(1 1 0) Ga2Ag2Te3Se surface [C2], outermost layer Te, subsurface Ga, Te and Ga, from the bulk band edges by r2SCAN+rVV10 => ionisation energy 5.2 eV